Calculated properties

compound	symmetry	system	functional	remark	result
c-BP	-	-	RPBE+D3	-	reciprocal of the direction-averaged inverse hole effective mass 0.280 m_0
rock-salt RbF	Fm-3m	at 3 GPa	PBEsol	doubtful	reciprocal of the direction-averaged inverse hole effective mass 2.217 m_0
antifluorite Li2Te	Fm-3m	-	PBE	-	reciprocal of the direction-averaged inverse hole effective mass 0.469 m_0; polycrystalline shear modulus in the Voigt-Reuss-Hill approximation 18.59 GPa; modulus of elasticity (Hill average) 45.03 GPa; single-crystal elastic constant C11 46.82 GPa; single-crystal elastic constant C12 15.57 GPa
tetragonal Ga2AlN3	No. 119	-	optB88-vdW	-	reciprocal of the direction-averaged inverse hole effective mass 0.460 m_0
rhombohedral Ca2AsBr	No. 166	-	LDA	-	reciprocal of the direction-averaged inverse hole effective mass 0.518 m_0
trigonal ScAgSe2	No. 164	+1.5% biaxial strain parallel to (0001), zero out-of-plane strain	GLLB-SC	-	reciprocal of the direction-averaged inverse hole effective mass 0.313 m_0
In3GaP4	P-43m	-	LDA	-	reciprocal of the direction-averaged inverse hole effective mass 0.150 m_0; ΔE_mix vs. F-43m InP and F-43m GaP 16.03 meV per atom
Pb2MgS3	P-3m1	-	PBEsol	-	reciprocal of the direction-averaged inverse hole effective mass 0.224 m_0; polycrystalline shear modulus in the Voigt-Reuss-Hill approximation 32.69 GPa; modulus of elasticity (Hill average) 84.05 GPa; single-crystal elastic constant C11 99.97 GPa; single-crystal elastic constant C12 42.32 GPa